C (Fd-3m), B on C's site at the intrinsic stacking fault on (111), charge 0, with its carrier, as in a heavily doped crystal, relative to its site in the bulk by r²SCAN (VASP) (remark: not checked against measurements) -> E_seg (hexagonal stacking, 0.3 Å from the fault midplane) -0.201 eV, E_seg (hexagonal stacking, 1.8 Å from the fault midplane) -0.142 eV, site energy at 2.3 Å from the fault center (cubic stacking) -0.100 eV, site energy at 3.9 Å from the fault center (cubic stacking) -0.028 eV, site energy at 10.1 Å from the fault center (cubic stacking) 0.000 eV
Ag (Fm-3m), Pb on Ag's site at the coherent twin boundary on (111), relative to its site in the bulk by r²SCAN (VASP) (remark: not checked against measurements) -> E_seg (hexagonal stacking, 0.0 Å from the fault midplane) -0.023 eV, site energy at 2.4 Å from the fault center (cubic stacking) -0.008 eV, site energy at 4.8 Å from the fault center (cubic stacking) 0.001 eV
Au (gold) (Fm-3m), P_Au at the (111) intrinsic stacking fault, bulk site taken as the zero of energy by RPBE on rescaled r²SCAN geometries (VASP) (remark: not checked against measurements; a lower structure may be missing) -> E_seg (hexagonal stacking, 1.2 Å from the fault midplane) -0.055 eV, site energy at 3.6 Å from the fault center (cubic stacking) -0.035 eV
Mo (molybdenum) (Im-3m), foreign Pb atom on the (110) crystal face, referenced to substitutional Pb on a mid-terrace Mo site in the topmost layer, unreconstructed stepped (5 4 -1) with 11.5 Å terraces and step edges parallel to [1-11], one Pb every 8.1 Å along the step direction by DFT-PBEsol (remark: not checked against measurements; the guest largely left this site as it relaxed) -> substitutional site energy at a surface-layer Mo position at the step bottom 1.49 eV
BP (boron phosphide) (F-43m), Zr replacing B at the coherent twin interface with (111) twin plane, polar rotation twin boundary, defect charge +1, with respect to the same defect in the bulk on the lower-energy side by r²SCAN (VASP) (remark: not checked against measurements; uncertain by about 0.005 eV from the potential step across the fault) -> site energy at 1.0 Å from the fault center toward the anion face (hexagonal stacking) 0.239 eV, segregation energy in a cubic-stacked layer 1.6 Å from the fault centre towards the cation face -0.081 eV, site energy at 3.6 Å from the fault center toward the anion face (cubic stacking) 0.146 eV, segregation energy in a cubic-stacked layer 4.3 Å from the fault centre towards the cation face 0.079 eV, segregation energy in a cubic-stacked layer 6.9 Å from the fault centre towards the cation face 0.048 eV
GaP (gallium(III) phosphide) (F-43m), B replacing Ga at the coherent twin interface with (111) twin plane, rotation twin, charge state 0, relative to the same site in the bulk by HSE06 on r²SCAN geometries (VASP) (remark: not checked against measurements) -> site energy at 1.2 Å from the fault center toward the anion face (hexagonal stacking) 0.052 eV, segregation energy in a cubic-stacked layer 2.0 Å from the fault centre towards the cation face -0.009 eV
W (Im-3m), solute Ru on the (110) surface, unreconstructed, with the step along [1-11], on the vicinal (5 4 -1) surface with terraces 11.6 Å wide, one Ru per 8.2 Å of step, relative to Ru in place of a top-layer W atom in the terrace's middle by RPBE on rescaled PBEsol geometries (remark: not checked against measurements) -> substitutional site energy at a step-edge W position -0.38 eV, substitutional site energy at a surface-layer W position at the step bottom 0.42 eV, site energy E_site as an adatom attached to the step edge (bulk reference for the extra host W atom) -0.05 eV, site energy of the solute adsorbed on the terrace, with a bulk reservoir for the extra tungsten atom 0.08 eV
AlN (aluminum nitride) (F-43m), Ge_N at the (111) intrinsic stacking fault, charge q = -1, vs. the same site in the bulk on the polar fault's lower-energy side by HSE06 on r²SCAN geometries (VASP) (remark: not checked against measurements; uncertain by about 0.02 eV from the potential step across the fault) -> site energy at 0.3 Å from the fault center toward the anion face (hexagonal stacking) 0.526 eV, segregation energy in a hexagonally stacked layer 2.2 Å from the fault centre towards the cation face 0.636 eV, site energy at 2.8 Å from the fault center toward the anion face (cubic stacking) 0.094 eV
Co (cobalt) (Fm-3m), foreign Si atom on the (111) crystal face, (332) vicinal, no reconstruction, step B (close-packed, triangular microfacet), 11.3 Å terraces, 1 Si/7.3 Å of step, vs. first-layer Si_Co at mid-terrace by r²SCAN+rVV10 on rescaled PBEsol geometries (remark: not checked against measurements) -> substitutional site energy at a step-edge Co position -0.23 eV, substitutional site energy at a surface-layer Co position at the step bottom 0.50 eV, site energy E_site as an adatom attached to the step edge (bulk reference for the extra host Co atom) 0.28 eV, site energy of the solute adsorbed on the terrace, with a bulk reservoir for the extra cobalt atom 1.33 eV
CdSe (P63mc), Ca on Cd's site at the I2 stacking fault on (0001), charge 0, relative to its site in the bulk by HSE06 on r²SCAN geometries (VASP) (remark: not checked against measurements) -> segregation energy in a cubic-stacked layer 0.4 Å from the fault centre towards the cation face 0.033 eV, site energy at 3.1 Å from the fault center toward the anion face (cubic stacking) 0.013 eV
Al (Fm-3m), solute Ag on the (111) surface, unreconstructed, with the B step (close-packed, with a triangular microfacet), on the vicinal (332) surface with terraces 13.1 Å wide, one Ag per 8.5 Å of step, relative to Ag in place of a top-layer Al atom in the terrace's middle by RPBE on rescaled PBEsol geometries (remark: not checked against measurements; sensitive to the k-mesh) -> substitutional site energy at a step-edge Al position -0.28 eV, substitutional site energy at a surface-layer Al position at the step bottom 0.09 eV, site energy E_site as an adatom attached to the step edge (bulk reference for the extra host Al atom) -0.09 eV, site energy of the solute adsorbed on the terrace, with a bulk reservoir for the extra aluminum atom 0.46 eV
GaAs (gallium(III) arsenide) (F-43m), O replacing As at the coherent twin interface with (111) twin plane, polar rotation twin boundary, defect charge +1, with respect to the same defect in the bulk on the lower-energy side by r²SCAN (VASP) (remark: not checked against measurements; uncertain by about 0.005 eV from the potential step across the fault) -> segregation energy in a hexagonally stacked layer 1.2 Å from the fault centre towards the cation face -0.051 eV, site energy at 2.1 Å from the fault center toward the anion face (cubic stacking) 0.009 eV, segregation energy in a cubic-stacked layer 4.5 Å from the fault centre towards the cation face 0.008 eV, site energy at 5.3 Å from the fault center toward the anion face (cubic stacking) -0.001 eV